Calculated properties

Calculations on Zn3In2Se6 [R3, No. 146] (+0.75% strain applied along the [11-20] axis) with DFT (r2SCAN) yield an electron effective mass of 0.14 mₑ.